First-principles data

PbCl2, sheet by DFT-PBE -> electron affinity 4.29 eV
zinc-blende SnC in F-43m, (110) surface, 8.9 Å film, hydrogen-capped by DFT-r2SCAN -> electron affinity 2.60 eV